Computed values

trigonal PdNi<sub>2</sub>InSb (P3m1, no. 156) / BEEF-vdW / enthalpy of formation: -0.2 eV atom⁻¹
trigonal Mo<sub>2</sub>Re<sub>2</sub>S<sub>5</sub>Te<sub>3</sub> (P3m1, no. 156) / HSE06+D3(BJ) / enthalpy of formation: -0.5 eV atom⁻¹
rhombohedral potassium cyanide (R3m, no. 160) / RPA@r2SCAN / enthalpy of formation: -0.4 eV atom⁻¹; vs experiment: KCN (Fm-3m): formation enthalpy = -113 kJ/mol (298 K)
hexagonal ordered Mg<sub>0.5</sub>Cd<sub>0.5</sub>Se (P-6m2, no. 187) / PET-OMAD-S (machine-learned potential) / enthalpy of formation: -0.8 eV atom⁻¹
tetragonal CoAlSn (I4mm, no. 107) / RPA@PBEsol (remark: doubtful: it includes the strain energy of another functional's geometry) / enthalpy of formation: 0.0 eV atom⁻¹
trigonal FeCo<sub>4</sub>Pd (P3m1, no. 156) / PET-OMat-S (machine-learned potential) / enthalpy of formation: 0.1 eV atom⁻¹
tetragonal In<sub>2</sub>GaPAs<sub>2</sub> (I-4m2, no. 119) / MACE-MPA-0 (machine-learned potential) / enthalpy of formation: -0.3 eV atom⁻¹
cubic Pt<sub>7</sub>Al (Fm-3m, no. 225) / r2SCAN+SOC / enthalpy of formation: -0.3 eV atom⁻¹
tetragonal BaZrP<sub>2</sub> (P4/nmm, no. 129) / DFT (r2SCAN) / enthalpy of formation: -1.3 eV atom⁻¹
TiVS2Se2 (P-6m2) / hybrid DFT (HSE06) (remark: doubtful: it includes the strain energy of another functional's geometry) / enthalpy of formation: -1.0 eV atom⁻¹
tetragonal PtCu<sub>5</sub> (P4/mmm, no. 123) / DFT-PBEsol / enthalpy of formation: 0.0 eV atom⁻¹
cubic PtPdSi (F-43m, no. 216) / PET-OMAD-S (machine-learned potential) / enthalpy of formation: -0.7 eV atom⁻¹
Ge5STe4 (C2/m) / optB86b-vdW (remark: doubtful: it includes the strain energy of another functional's geometry) / enthalpy of formation: -0.2 eV atom⁻¹
rhombohedral lanthanum gallium oxide / DFT (r2SCAN) / enthalpy of formation: -3.0 eV atom⁻¹
orthorhombic Hf<sub>2</sub>ZrMoN<sub>2</sub> (Amm2, no. 38) / DFT-PBEsol / enthalpy of formation: -1.1 eV atom⁻¹
rhombohedral Co<sub>2</sub>NiAl<sub>2</sub> (R3m, no. 160) / hybrid DFT (HSE06) (remark: doubtful) / enthalpy of formation: -0.4 eV atom⁻¹
tetragonal SrLaFe<sub>2</sub>O<sub>5</sub> (P4/mmm, no. 123) / hybrid DFT (HSE06) (remark: doubtful: it includes the strain energy of another functional's geometry) / enthalpy of formation: -2.4 eV atom⁻¹
tetragonal cadmium gallium oxide (P-42m, no. 111) / optB88-vdW (remark: doubtful: it includes the strain energy of another functional's geometry) / enthalpy of formation: -1.7 eV atom⁻¹; vs experiment: CdGa2O4 (Fd-3m): formation enthalpy = -324.1 kcal/mol (298 K)
trigonal ZrSnS<sub>2</sub>Te<sub>2</sub> (P-3m1, no. 164) / vdW-DF2 / enthalpy of formation: -0.6 eV atom⁻¹
cubic Sc<sub>2</sub>Pt<sub>6</sub>B (Fm-3m, no. 225) / AM05 / enthalpy of formation: -1.0 eV atom⁻¹
monoclinic MgHg<sub>2</sub>Te<sub>3</sub> (Cc, no. 9) / TM / enthalpy of formation: -0.3 eV atom⁻¹
CoRhF6 (R-3) / optPBE-vdW (remark: doubtful: it includes the strain energy of another functional's geometry) / enthalpy of formation: -1.8 eV atom⁻¹
monoclinic Ga<sub>3</sub>AlN<sub>2</sub>Sb<sub>2</sub> (Pm, no. 6) / PET-OMat-S (machine-learned potential) / enthalpy of formation: -0.1 eV atom⁻¹
trigonal Nb<sub>4</sub>Al<sub>2</sub>BC (P312, no. 149) / OFR2 (remark: doubtful: it includes the strain energy of another functional's geometry) / enthalpy of formation: -0.6 eV atom⁻¹
cubic SbSe<sub>2</sub> (Pa-3, no. 205) / r2SCAN+rVV10 (remark: doubtful: it includes the strain energy of another functional's geometry) / enthalpy of formation: 0.0 eV atom⁻¹
tetragonal Pt<sub>2</sub>Cu<sub>3</sub>Al<sub>5</sub> (P4/mmm, no. 123) / mBEEF (remark: doubtful: it includes the strain energy of another functional's geometry) / enthalpy of formation: -0.6 eV atom⁻¹
monoclinic MoFe<sub>3</sub>B<sub>4</sub> (Cc, no. 9) / optPBE-vdW (remark: doubtful: it includes the strain energy of another functional's geometry) / enthalpy of formation: -0.3 eV atom⁻¹
Ag3PO4 (P-43m) / PBEsol+D3(BJ) / enthalpy of formation: -1.0 eV atom⁻¹; vs experiment: Ag3PO4 (P-43n): formation enthalpy = -988.31 kJ/mol
trigonal Co<sub>9</sub>AgSn<sub>2</sub> (P-3m1, no. 164) / MACE-MPA-0 (machine-learned potential) / enthalpy of formation: 0.2 eV atom⁻¹
BaTiAs2 (P63/mmc) / DFT (r2SCAN) / enthalpy of formation: -1.1 eV atom⁻¹
hexagonal SrPdIn (P-62m, no. 189) / AM05 / enthalpy of formation: -0.6 eV atom⁻¹
hexagonal Hf<sub>3</sub>Ti<sub>3</sub>Ge<sub>2</sub>Si (P-62m, no. 189) / PET-OMat-S (machine-learned potential) / enthalpy of formation: -0.7 eV atom⁻¹